Computed values

At the r²SCAN level, Au2YMg (space group No. 123) shows a density of states within about 0.4 eV of the Fermi level of 0.467 states/eV per atom, a shear modulus (Hill average) of 33.30 GPa, a Young's modulus (Hill average) of 88.57 GPa, an elastic constant C11 of 117.7 GPa, an elastic constant C12 of 59.18 GPa and an elastic constant C13 of 75.19 GPa.
According to HISS, Ti3Ir2Sn3 (space group P-62m) has a density of states within about 0.4 eV of the Fermi level of 0.519 states/eV per atom.